DFT results

| compound | symmetry | case | theory | remark | result |
|---|---|---|---|---|---|
| cubic TiIrCuGa | No. 216 | - | WC | - | electronic DOS in a window of about ±0.2 eV centered on the Fermi energy 0.823 states/eV per atom; Fermi-surface average of vF 2.865 10⁵ m/s |
| Lu4SnC2Sb | P-6m2 | - | BEEF-vdW | - | electronic DOS in a window of about ±0.2 eV centered on the Fermi energy 0.326 states/eV per atom |
| Hf2C | P-31m | - | DFT-r2SCAN | - | electronic DOS in a window of about ±0.2 eV centered on the Fermi energy 0.806 states/eV per atom |
| tetragonal La4Ag3Zn | No. 123 | at 2 GPa | DFT-r2SCAN | - | electronic DOS in a window of about ±0.2 eV centered on the Fermi energy 0.870 states/eV per atom |
| monoclinic CoGeSTe | No. 8 | - | DFT-HSE06 | - | electronic DOS in a window of about ±0.2 eV centered on the Fermi energy 0.337 states/eV per atom |
| tetragonal Pd5Pt | No. 123 | - | DFT-r2SCAN | - | electronic DOS in a window of about ±0.2 eV centered on the Fermi energy 2.006 states/eV per atom |
| trigonal MgLaAg2Zn2 | No. 164 | - | rSCAN | - | electronic DOS in a window of about ±0.2 eV centered on the Fermi energy 0.649 states/eV per atom |
| tetragonal Y3Fe2Mg | No. 123 | - | DFT-PBEsol | - | electronic DOS in a window of about ±0.2 eV centered on the Fermi energy 1.487 states/eV per atom; spin polarization near the Fermi level -53.80 %; arithmetic mean of the Voigt and Reuss shear moduli 23.24 GPa; isotropic Young's modulus in the Voigt–Reuss–Hill (VRH) scheme 60.90 GPa; elastic stiffness constant C11 91.93 GPa; elastic stiffness constant C12 40.30 GPa |
| tetragonal LaScIr | No. 129 | - | DFT-r2SCAN | - | electronic DOS in a window of about ±0.2 eV centered on the Fermi energy 1.059 states/eV per atom; Drude plasma energy ħω_p averaged over directions 4.304 eV; unscreened plasma energy in the basal plane 3.817 eV; free-carrier plasma energy in the c direction 5.141 eV; direction-averaged ρλ 10.88 10⁻¹⁶ Ω m²; in-plane ρλ product 13.09 10⁻¹⁶ Ω m² |
| trigonal V2Fe | No. 164 | - | DFT (LDA) | - | electronic DOS in a window of about ±0.2 eV centered on the Fermi energy 0.616 states/eV per atom |
| γ-FeSi2 | - | +2.4% biaxial strain in the (001) plane | MS2 | - | electronic DOS in a window of about ±0.2 eV centered on the Fermi energy 0.881 states/eV per atom; Fermi-surface average of vF 4.110 10⁵ m/s; E_strained − E_unstrained 5.223 meV/atom; avg. in-plane stress (+ = tension) 3.234 GPa |
| Heusler FeCo2Ge | - | +1.6% uniaxial strain along [111], other dimensions held | LAK | - | electronic DOS in a window of about ±0.2 eV centered on the Fermi energy 0.148 states/eV per atom; spin polarization near the Fermi level 98.88 %; largest single-site spin moment (m_max) 3.139 μB |
| alpha-Pt2Si | - | +2.4% biaxial strain in the (100) plane | DFT-PBEsol | - | electronic DOS in a window of about ±0.2 eV centered on the Fermi energy 0.249 states/eV per atom; Fermi-surface average of vF 10.84 10⁵ m/s; E_strained − E_unstrained 12.14 meV/atom; avg. in-plane stress (+ = tension) 4.766 GPa |
| tetragonal CaAuLiGe2 | No. 119 | - | DFT-PBEsol | - | electronic DOS in a window of about ±0.2 eV centered on the Fermi energy 0.322 states/eV per atom; arithmetic mean of the Voigt and Reuss shear moduli 37.93 GPa; isotropic Young's modulus in the Voigt–Reuss–Hill (VRH) scheme 96.10 GPa; elastic stiffness constant C11 111.5 GPa; elastic stiffness constant C12 31.61 GPa; elastic stiffness constant C13 51.03 GPa |
| monoclinic ordered Mo0.25W0.75 | No. 10 | - | PBEsol+SOC | - | electronic DOS in a window of about ±0.2 eV centered on the Fermi energy 0.463 states/eV per atom; Fermi-surface average of vF 7.256 10⁵ m/s |
| orthorhombic TiNbRu3Ag | No. 38 | - | DFT-HSE06 | - | electronic DOS in a window of about ±0.2 eV centered on the Fermi energy 0.452 states/eV per atom |
| orthorhombic La4AsTe3 | No. 65 | - | BEEF-vdW | - | electronic DOS in a window of about ±0.2 eV centered on the Fermi energy 0.625 states/eV per atom |
| Mg2NbPd3 | P4/mmm | +2% biaxial strain in the (100) plane | DFT-PBEsol | - | electronic DOS in a window of about ±0.2 eV centered on the Fermi energy 0.450 states/eV per atom; avg. in-plane stress (+ = tension) 4.508 GPa |
| orthorhombic Rh2Ru | No. 71 | on the lattice of Rh2Ni | DFT (LDA) | - | electronic DOS in a window of about ±0.2 eV centered on the Fermi energy 0.884 states/eV per atom; Fermi-surface average of vF 5.174 10⁵ m/s |
| orthorhombic NbPdPt | No. 44 | on the lattice of NbCoPd | DFT-PBEsol | - | electronic DOS in a window of about ±0.2 eV centered on the Fermi energy 0.570 states/eV per atom; Fermi-surface average of vF 4.269 10⁵ m/s |
| tetragonal Ba2Sc2P2N | No. 139 | - | DFT-r2SCAN | doubtful: it relaxed to a cell whose proportions differ from the given one's by over 8% | electronic DOS in a window of about ±0.2 eV centered on the Fermi energy 0.409 states/eV per atom; arithmetic mean of the Voigt and Reuss shear moduli 18.48 GPa; isotropic Young's modulus in the Voigt–Reuss–Hill (VRH) scheme 45.30 GPa; elastic stiffness constant C11 136.1 GPa; elastic stiffness constant C12 30.10 GPa; elastic stiffness constant C13 6.31 GPa |
| monoclinic ordered Si0.5Ge0.25Sn0.25 | No. 8 | - | DFT-HSE06 | - | electronic DOS in a window of about ±0.2 eV centered on the Fermi energy 0.294 states/eV per atom; Fermi-surface average of vF 9.592 10⁵ m/s |
| tetragonal Hf2TaIn | No. 123 | - | rSCAN | - | electronic DOS in a window of about ±0.2 eV centered on the Fermi energy 0.819 states/eV per atom; Fermi-surface average of vF 3.964 10⁵ m/s |
| BAl3P3Sb | Pmm2 | - | SG4 | - | electronic DOS in a window of about ±0.2 eV centered on the Fermi energy 0.181 states/eV per atom; arithmetic mean of the Voigt and Reuss shear moduli 32.62 GPa; isotropic Young's modulus in the Voigt–Reuss–Hill (VRH) scheme 87.01 GPa; Voigt-Reuss-Hill Poisson ratio ν_VRH 0.334; calculated Vickers hardness (empirical relation) 4.926 GPa; longitudinal wave velocity of the polycrystalline aggregate 6.343 km/s |